First-principles data

## (111)-oriented polar orthorhombic Hf0.5Zr0.5O2 (space group Pca2_1) between short-circuited (0001)-oriented ruthenium electrodes, 6 cation planes thick, ordered alloy, hcp Ru strained to fit the film, abrupt single-domain model, polarization counted from cubic fluorite, polarized from bottom to top, with one added O atom just above cation plane 4 from the bottom (by its place in the cubic fluorite), one per 45 Å², neutral cell, planes counted from the interface that the polarization points away from
r²SCAN+rVV10 results
remark: not checked against measurements; the added atom left the layer that it was put in
out-of-plane polar cation–anion displacement δz in cation plane 1: 0.17 Å
out-of-plane polar cation–anion displacement δz in cation plane 2: 0.20 Å
out-of-plane polar cation–anion displacement δz in cation plane 3: 0.19 Å
out-of-plane polar cation–anion displacement δz in cation plane 4: 0.20 Å
out-of-plane polar cation–anion displacement δz in cation plane 5: 0.19 Å
out-of-plane polar cation–anion displacement δz in cation plane 6: 0.22 Å